LaCeBeN$_{3}$ (space group P2$_{1}$/m) | r²SCAN | hole effective mass at 5° from the a axis: 0.73 m₀ | hole effective mass at 5° from the c* axis: 2.1 m₀ | hole effective mass along [010]: 2.5 m₀
maricite NaFePO$_{4}$ | r2SCAN+U | c-axis hole mass m$_{h}$,c: 28 m₀
Li$_{2}$PaF$_{7}$ (space group C2/c) | r²SCAN | hole effective mass perpendicular to the bc plane: 12 m₀ | hole effective mass along [010]: 18 m₀ | c-axis hole mass m$_{h}$,c: 26 m₀
YB$_{3}$O$_{6}$ (space group Pca2$_{1}$) | r²SCAN | c-axis hole mass m$_{h}$,c: 3.2 m₀ | hole effective mass along [010]: 5.4 m₀ | hole mass along the a-axis: 9.9 m₀
RbMnVI$_{6}$ (space group C2) | r2SCAN+U+rVV10 | hole effective mass along [010]: 1.6 m₀ | hole effective mass at 2° from the a* axis: 3.1 m₀ | hole effective mass m$_{h}$* at 2° from [001]: 30 m₀
LaIrSe$_{3}$ (space group Pnma) | r²SCAN | hole effective mass along [010]: 0.60 m₀ | c-axis hole mass m$_{h}$,c: 1.4 m₀ | hole mass along the a-axis: 1.6 m₀
BaMgCdBr$_{6}$ (space group P$\bar{3}$1c) | r2SCAN+rVV10 | basal-plane hole effective mass: 4.4 m₀ | c-axis hole mass m$_{h}$,c: 13 m₀
AgCoCl4 (space group P2/c) | r2SCAN+U+rVV10 | hole effective mass m$_{h}$* at 3° from [001]: 1.1 m₀ | hole effective mass along [010]: 2.5 m₀ | hole effective mass at 3° from the a* axis: 5.9 m₀